Simulation summary

HfO2 (polar orthorhombic Pca2₁) doped with Sr on 3.12% of the cation sublattice and charge-balanced by vacancies on 1.56% of O sites, biaxially strained (0%) (111) film, one Hf31SrO63 special quasi-random supercell, monodomain state, direction 1 the long axis and direction 3 the polar axis, with P measured from fluorite / r2SCAN (remark: not checked against measurements) / stiffness matrix element C44 93 GPa / stiffness matrix element C55 85 GPa / stiffness matrix element C66 122 GPa
polar orthorhombic (Pca21) ZrO2 with Y on 12.5% of the cation sites and compensating vacancies on 3.12% of the O sites, stress-free, one quasi-random Zr28Y4O62 cell, single domain, axis 1 the long one and 3 along the polarization as counted from fluorite / HSE06 (remark: not checked against measurements; a more distorted form of the stress-free polar phase is lower) / stiffness matrix element C44 73 GPa / stiffness matrix element C55 64 GPa / stiffness matrix element C66 97 GPa
HfO2:Sn (Pca2₁, Sn on 6.25% of cation sites), biaxially strained (-2%) (001) film, one Hf30Sn2O64 special quasi-random supercell, monodomain state, direction 1 the long axis and direction 3 the polar axis, with P measured from fluorite / PBEsol (remark: not checked against measurements) / stiffness matrix element C44 95 GPa / stiffness matrix element C55 100 GPa / stiffness matrix element C66 149 GPa
polar orthorhombic (Pca21) Hf0.5Zr0.5O2 with Al on 12.5% of the cation sites and F on 6.25% of the anion sites, 0 GPa, Hf14Zr14Al4O60F4 quasirandom supercell, single configuration, single domain, 1-axis on the long axis, 3-axis on the polarization vector as defined from cubic fluorite / PBEsol (remark: not checked against measurements; a more distorted form of the stress-free polar phase is lower) / stiffness matrix element C44 74 GPa / stiffness matrix element C55 48 GPa / stiffness matrix element C66 91 GPa
HfO2, polar orthorhombic Pca21 structure, O sublattice 1.56% vacant with no charge compensation, monodomain (001) film under +2% biaxial epitaxial strain, Hf32O63 cell, long axis along 1, polarization (relative to fluorite) along 3 / r2SCAN+rVV10 (remark: not checked against measurements) / stiffness matrix element C44 93 GPa / stiffness matrix element C55 82 GPa / stiffness matrix element C66 119 GPa
HfO2 (polar orthorhombic Pca2₁) doped with Ba on 3.12% of the cation sublattice and charge-balanced by vacancies on 1.56% of O sites, biaxially strained (-1%) (001) film, one Hf31BaO63 special quasi-random supercell, monodomain state, direction 1 the long axis and direction 3 the polar axis, with P measured from fluorite / r2SCAN (remark: not checked against measurements) / stiffness matrix element C44 96 GPa / stiffness matrix element C55 92 GPa / stiffness matrix element C66 132 GPa
polar orthorhombic (Pca21) Hf0.5Zr0.5O2 with Al on 6.25% of the cation sites, compensating vacancies on 1.56% of the O sites and uncompensated vacancies on 1.56% of the O sites, stress-free, one quasi-random Hf15Zr15Al2O62 cell, single domain, axis 1 the long one and 3 along the polarization as counted from fluorite / r2SCAN+rVV10 (remark: not checked against measurements) / stiffness matrix element C44 71 GPa / stiffness matrix element C55 61 GPa / stiffness matrix element C66 108 GPa
Hf0.5Zr0.5O2 (polar orthorhombic Pca2₁) doped with Sc on 6.25% of the cation sublattice and charge-balanced by vacancies on 1.56% of O sites, 0 GPa, Hf15Zr15Sc2O63 quasirandom supercell, single configuration, single domain, 1-axis on the long axis, 3-axis on the polarization vector as defined from cubic fluorite / PBEsol (remark: not checked against measurements) / stiffness matrix element C44 80 GPa / stiffness matrix element C55 81 GPa / stiffness matrix element C66 115 GPa